Calculated properties

According to r2SCAN+D3(BJ)-ATM, the (001) face of RhTi2 (Cmcm) (t_film = 10.9 Å) (remark: doubtful: it includes the strain energy of another functional's geometry) has a surface energy of 2.31 J/m².